DFT results

Ta3VO10 (Amm2), +4.5% shear strain between [001] and [100] / GGA-PBEsol (remark: doubtful) / electron effective mass m*: 1.48 m₀
MnGaAlSe4, 2D slab / GGA-PBE / ΔE_f: -0.53 eV/atom